Simulation summary

Q: What does SevenNet-l3i5 (machine-learned potential) give for AgCrZrSe₄ (P2/m)?
A: The formation energy is -0.76 eV per atom.

Task: estimate the r2SCAN result for LaTe (Pm3̄m).
Answer: formation energy -1.68 eV per atom
Experiment gives LaTe (Fm-3m) a formation enthalpy of -279.2 kJ/mol (298 K, Knudsen effusion mass spectrometry).

Task: estimate the MACE-MPA-0 (machine-learned potential) result for PbSi₂C₂Sn (P3m1).
Answer: formation energy 0.51 eV per atom

Q: What does r2SCAN give for ScGeSbTe4 (R3m) (remark: doubtful: it includes the strain energy of another functional's geometry)?
A: The formation energy is -0.55 eV per atom.

Q: What does PET-MAD-S 1.6 (machine-learned potential) give for TiNbRu₂ (P4/mmm)?
A: The formation energy is -0.56 eV per atom.

Q: What does PBE give for Ba2HfNbO6 (P4/mmm)?
A: The formation energy is -3.11 eV per atom.

Q: What does LDA give for Sn₄S₃Se₄Te (P3m1) (remark: doubtful: it includes the strain energy of another functional's geometry)?
A: The formation energy is -0.34 eV per atom.

Q: What does PBE+D3(BJ) give for Pt₃TeSe₅ (P3m1)?
A: The formation energy is -0.37 eV per atom.